Calculated properties

r2SCAN gives monoclinic NaAg<sub>4</sub> in P2<sub>1</sub>/m, no. 11 a net spin moment of 0.00 μB per atom. r2SCAN+rVV10 predicts that orthorhombic AgCd<sub>2</sub>InSe<sub>4</sub> in Pmn2<sub>1</sub>, no. 31 has a volume per atom of 28.0 Å³ per atom.